Simulation summary

Q: What does rev-vdW-DF2//r2SCAN+rVV10 give for the reaction C5H13O2Si* + H* → C3H8 + C2H6O2Si* at a full inhibitor layer of trimethoxy(propyl)silane (bound by Si(nPr)(OMe)3 + H* → SiC5H13O2* + CH4O; 2.5 per nm²) on amorphous HfO2 with 6.7 OH per nm² (1.19 nm² cell) (remark: r2SCAN+rVV10 missed its lab check on layers' densities and losses; one patch of a glass that a learned potential made)?
A: The activation barrier is 2.09 eV, the reaction energy (to the adsorbed products) is -0.23 eV, the reaction energy (to the separated products) is 0.11 eV and the desorption energy of the gaseous product is 0.34 eV.

Q: What does r2SCAN+rVV10 give for the reaction O-H* + HfCp(NMe2)3 → O-Hf(C5H5)(NMe2)2* + HNMe2 (HfCp(NMe2)3 = (cyclopentadienyl)tris(dimethylamido)hafnium) at a full inhibitor layer of pivalic acid (bound by tBuCOOH + OH* → C5H9O2* + H2O; 2.8 per nm²) on amorphous SiO2 with 4.1 OH per nm² (1.45 nm² cell) (remark: a spectator ligand has slipped on or left its metal; one patch of a glass that a learned potential made; the slab has a lower form)?
A: The Bader charge of the reacting O atom at the transition state is -1.59 e, the Bader charge of the reacting H atom at the transition state is 0.46 e, the Bader charge of the reacting Hf atom at the transition state is 2.45 e and the Bader charge of the reacting N atom at the transition state is -1.17 e.